Simulation summary

Compound, Space group, System, Theory, Volume per atom [A^3/atom]
intermetallic YCu4Ga2, I4/mmm, -, PET-OMat-S (machine-learned potential), 15
intermetallic Mg2CuPt3Zn6, Imm2, -, r²SCAN+SOC, 16
intermetallic TiMnAu4, C2/m, -, HSE06, 17
ordered CdSe0.5Te0.5, R3m, +2% uniaxial strain along [0001], PBEsol, 31
intermetallic Na2AgBi, Cmcm, -, SevenNet-0 (machine-learned potential), 28
ordered PbGe0.25Sn0.75, P2, -, BEEF-vdW, 40
ordered In0.5Al0.5P0.5As0.5, Pmm2, -3.6% biaxial strain in the (010) plane, PBEsol, 23
lithium barium silver antimonide LiBa2AgSb2, P-6m2, -, vdW-DF-cx, 31